DFT results

Ti2ZrC3 (P-3m1, trigonal) by DFT-PBE => density of states within about 0.2 eV of the Fermi level 0.150 states/eV per atom
bcc K, at 2 GPa by DFT (r2SCAN) => density of states within about 0.2 eV of the Fermi level 0.634 states/eV per atom, mean Fermi velocity 8.927 10⁵ m/s, Drude plasma energy (mean over directions) 4.719 eV, resistivity times mean free path, ρλ (mean over directions) 18.70 10⁻¹⁶ Ω m² [experiment: K (bcc, Im-3m) at ambient pressure: plasma energy = 3.72 eV (optical)]
fluorite-type ScH2 (Fm-3m) by DFT (r2SCAN) => density of states within about 0.2 eV of the Fermi level 0.223 states/eV per atom, mean Fermi velocity 5.922 10⁵ m/s, Drude plasma energy (mean over directions) 4.840 eV, resistivity times mean free path, ρλ (mean over directions) 12.67 10⁻¹⁶ Ω m²
AgAl (P4/nmm, tetragonal) by revPBE => density of states within about 0.2 eV of the Fermi level 0.381 states/eV per atom, mean Fermi velocity 8.840 10⁵ m/s
ordered Hf0.5Zr0.5C (P4/nmm, tetragonal) by DFT-PBE => density of states within about 0.2 eV of the Fermi level 0.145 states/eV per atom
VZrTi2N4 (P4/mmm) by DFT (r2SCAN) => density of states within about 0.2 eV of the Fermi level 0.500 states/eV per atom
Ga2Y (P6/mmm, hexagonal) by DFT-PBEsol => density of states within about 0.2 eV of the Fermi level 0.412 states/eV per atom, mean Fermi velocity 6.383 10⁵ m/s, Drude plasma energy (mean over directions) 4.903 eV, Drude plasma energy (in the basal plane) 5.166 eV, Drude plasma energy (along c) 4.330 eV, resistivity times mean free path, ρλ (mean over directions) 14.23 10⁻¹⁶ Ω m²
ordered W0.25Mo0.75 (P4/mmm, tetragonal) by DFT (LDA) (remark: doubtful) => density of states within about 0.2 eV of the Fermi level 0.522 states/eV per atom
ZrNi2Si2 (I4/mmm, tetragonal) by DFT-PBEsol => density of states within about 0.2 eV of the Fermi level 0.583 states/eV per atom, shear modulus (Hill average) 88.13 GPa, Young's modulus (Hill average) 228.2 GPa, elastic constant C11 277.9 GPa, elastic constant C12 112.4 GPa, elastic constant C13 150.1 GPa
Rh2P (Fm-3m) by DFT-PBE => density of states within about 0.2 eV of the Fermi level 0.321 states/eV per atom, mean Fermi velocity 8.510 10⁵ m/s
Al3CuPt (P3m1, trigonal) by WC => density of states within about 0.2 eV of the Fermi level 0.201 states/eV per atom
hexagonal NiSb by DFT-PBEsol => density of states within about 0.2 eV of the Fermi level 0.503 states/eV per atom, mean Fermi velocity 6.211 10⁵ m/s, shear modulus (Hill average) 56.45 GPa, Young's modulus (Hill average) 147.8 GPa, elastic constant C11 196.0 GPa, elastic constant C12 105.4 GPa
Ga3N2P (P3m1, trigonal) by DFT-PBEsol => density of states within about 0.2 eV of the Fermi level 0.067 states/eV per atom, resistivity times mean free path, ρλ (mean over directions) 66.51 10⁻¹⁶ Ω m², resistivity times mean free path, ρλ (in the basal plane) 54.60 10⁻¹⁶ Ω m²
TiZr3N4 (P4/mmm) by DFT (r2SCAN) => density of states within about 0.2 eV of the Fermi level 0.363 states/eV per atom
MoB (P-6m2, hexagonal) by DFT (LDA) => density of states within about 0.2 eV of the Fermi level 0.891 states/eV per atom, mean Fermi velocity 4.304 10⁵ m/s
Nb2HfC (P6_3/mmc, hexagonal) by DFT-PBE => density of states within about 0.2 eV of the Fermi level 1.000 states/eV per atom